Computed values

| crystal | symmetry | case | functional | remark | VBM depth below vacuum [eV] | measured |
|---|---|---|---|---|---|---|
| γ-GaSe | R3m | sheet, 1 layer | r2SCAN+D3(BJ) | - | 6.15 | GaSe (phase not stated): ionisation energy = 5.4 eV |
| r-BN | - | nanosheet, 2-layer-thick film | MS2 | doubtful | 5.83 | - |
| HInO₂ (100) surface | Pmn2₁, orthorhombic | 10.0 Å thick layer | PBE | - | 6.48 | - |
| BiSb₃Se₆ | - | nanosheet | r²SCAN | - | 5.64 | - |
| AgKTe (100) surface | P4/nmm, tetragonal | 7.1 Å thick layer | PBEsol | - | 3.69 | - |
| BiSb (112̄0) surface | R3m, rhombohedral | 11.1 Å thick layer | PBEsol | - | 4.38 | - |
| BiZnHgBr (112̄0) surface | P3m1, trigonal | 9.4 Å thick layer | PBEsol | - | 4.67 | - |
| ordered InP₀.₅As₀.₅ (110) surface | I4̄2d, tetragonal | 8.6 Å thick layer | r²SCAN | - | 5.30 | - |
| SbBiSeTe₂ | R3m, rhombohedral | nanosheet, 2-layer-thick film | HSE06@PBE | doubtful | 4.93 | - |
| thortveitite (Sc2Si2O7) | C2/m | (110) surface, 5.1 Å film | WC | - | 6.88 | - |
| AlIn₂P₃ (112̄0) surface | P3m1, trigonal | 6.1 Å thick layer | PBEsol | - | 5.43 | - |
| Zn₂CdS₂Se (100) surface | I4̄m2, tetragonal | 9.9 Å thick layer | r²SCAN | - | 6.03 | - |
| wurtzite BP (101̄0) surface | P6₃mc, hexagonal | 13.9 Å thick layer | RPBE | - | 4.89 | - |
| M'-TaYO₄ (010) surface | - | 10.8 Å thick layer | PBEsol | - | 7.64 | - |
| ordered Mg₀.₂₅Zn₀.₇₅O (100) surface | Imm2, orthorhombic | 3.5 Å thick layer | PBEsol | - | 5.51 | - |
| LiGaO2 | P4/mmm | (110) surface, 6.4 Å film | PBE | - | 5.58 | - |
| CrBr3 | R-3 | sheet, 2 layers | HSE06 | - | 7.46 | - |
| AlB₂P₃ (112̄0) surface | P3m1, trigonal | 6.8 Å thick layer | PBE+D3 | - | 5.39 | - |
| Ge4SeS3 | - | sheet | LDA+SOC | - | 5.03 | - |
| ordered Cd₀.₅Zn₀.₅S₀.₅Se₀.₅ (112̄0) surface | P3m1, trigonal | 6.2 Å thick layer | revPBE | - | 5.90 | - |
| wurtzite CdTe | P63mc | (11-20) surface, 9.2 Å film | PBEsol | - | 5.41 | CdTe (F-43m): ionisation energy = 5.9 eV (photoemission threshold) |
| Ag₂GeS₃ (100) surface | Cmc2₁, orthorhombic | 17.5 Å thick layer | LDA | - | 5.71 | - |
| ZnSe | P4/nmm, tetragonal | nanosheet, thickness 1 layer | PBE+D3(BJ) | - | 5.90 | ZnSe (F-43m): ionisation energy = 6.82 eV (vacuum-cleaved surface) |
| GeTe | Ibam | sheet, 1 layer | rev-vdW-DF2 | - | 4.88 | - |
| MoS₂ | - | nanosheet | r²SCAN | - | 6.09 | - |
| GeSb₂Te₄ | R3m, rhombohedral | nanosheet, 2-layer-thick film | HSE06 | doubtful | 4.18 | - |
| wurtzite MgS (101̄0) surface | P6₃mc, hexagonal | 13.9 Å thick layer | LDA | - | 6.55 | - |
| cubic SrF₂ (111) surface | Fm3̄m, cubic | 6.8 Å thick layer | PBE | - | 7.64 | SrF2 (Fm-3m): ionisation energy = 10.96 eV (printed as work function, Fermi energy plus half the gap) |
| TlI | - | sheet | r²SCAN | - | 5.59 | - |
| SnO | Pmn2₁, orthorhombic | nanosheet, 3-layer-thick film | LDA | - | 5.26 | SnO (P4/nmm): ionisation energy = 4.65 eV (film, p-type, measured in air, photoelectron spectroscopy in air) |
| BeCl₂ | P3̄m1, trigonal | nanosheet, 3-layer-thick film | HSE06@PBE | - | 8.48 | - |
| YAlN2 | P3m1 | (11-20) surface, 3.4 Å film | PBE | - | 3.69 | - |